DFT results

Compound, System, Method, Remark, Activation energy offset from tantalum self-diffusion by vacancy hopping (migration energy difference minus vacancy binding energy) [eV]
substitutional indium on an tantalum site in a-Ta36Si14N50, mean value over the sites sampled, PBEsol on r2SCAN geometries, not checked against measurements; a learned potential made the glass; other atoms move most in some hops; some hops differ from the host atom's; only 1 site gave a value; sites were chosen for an easy hop of the host's atom, -1.40
substitutional rhenium on an tantalum site in a-TaN, mean value over the sites sampled, DFT-r2SCAN, not checked against measurements; a learned potential made the glass; other atoms move most in some hops; some hops differ from the host atom's; sites were chosen for an easy hop of the host's atom, -0.31
Rh on Ta's site in amorphous Ru50Ta50, mean over sites, DFT-r2SCAN, this method missed its lab check; a learned potential made the glass; only 2 sites gave a value; sites were chosen for an easy hop of the host's atom, 0.58
substitutional copper on an tantalum site in a-Cu50Ta50, mean value over the sites sampled, DFT-r2SCAN, this method missed its lab check; a learned potential made the glass; only 2 sites gave a value; sites were chosen for an easy hop of the host's atom, 0.25
substitutional palladium on an tantalum site in a-Ta4N5, mean value over the sites sampled, DFT-r2SCAN, not checked against measurements; a learned potential made the glass; some hops differ from the host atom's; only 2 sites gave a value; sites were chosen for an easy hop of the host's atom, 0.57
substitutional tin on an tantalum site in a-Ta4N5, mean value over the sites sampled, DFT-r2SCAN, not checked against measurements; a learned potential made the glass; only 1 site gave a value; sites were chosen for an easy hop of the host's atom, -0.79